Calculated properties

ScBiO3 (Cc, no. 9), +0.75% axial strain in the [001] direction; HSE06 hybrid DFT; calculated smallest direct gap 3.973 eV
Ba2ZnBi2 (Ibam, no. 72), +1.2% axial strain in the [010] direction; HSE06 hybrid DFT; calculated smallest direct gap 0.848 eV; energy relative to the unstrained structure 0.837 meV per atom; applied uniaxial stress (σ > 0 for tension) 0.645 GPa
LiAgAlInS4 (I-4, no. 82); DFT (PBEsol); calculated smallest direct gap 1.823 eV
Lu3AlO6 (Cmc2_1, no. 36); rSCAN; calculated smallest direct gap 4.684 eV
Li7TaO6 (R3), +1.5% shear strain between [0001] and [11-20]; HSE06 hybrid DFT; calculated smallest direct gap 6.356 eV; optical transition energy (median) 11.31 eV; energy relative to the unstrained structure 0.535 meV per atom; tangential stress 1.234 GPa
Mo2SSe3 (P3m1); GFN1-xTB (tight binding) (remark: doubtful: it relaxed to a cell whose proportions differ from the given one's by over 8%); calculated smallest direct gap 0.922 eV
SrB2S4 (R-3, no. 148), (0001)-plane biaxial strain: +3%; WC; calculated smallest direct gap 2.950 eV
RbNa2AgO2 (I4/mmm, no. 139), lattice fixed to that of CsNa2AgO2; DFT (PBEsol); calculated smallest direct gap 2.277 eV
Rb2SeCl4Br2 (I4/mmm, no. 139), lattice fixed to that of Rb2SCl4Br2; RS-DDH; calculated smallest direct gap 4.080 eV
wolframite InTaO4, (010)-plane biaxial strain: -1%; mBJ; calculated smallest direct gap 5.467 eV
2H-SiC (P63mc), started as wurtzite; DFT-LDA; calculated smallest direct gap 3.910 eV [expt.: SiC (cubic, F-43m): smallest direct gap = 6.0 eV (300 K)]
ordered In0.5Ga0.5S (P3m1, no. 156), lattice fixed to that of InGaSe2; HSE06+D3; calculated smallest direct gap 1.472 eV; shear modulus (VRH average) 10.45 GPa; Young's modulus (Voigt–Reuss–Hill average) 23.57 GPa; second-order elastic constant C11 62.22 GPa; second-order elastic constant C12 8.01 GPa; second-order elastic constant C13 -0.66 GPa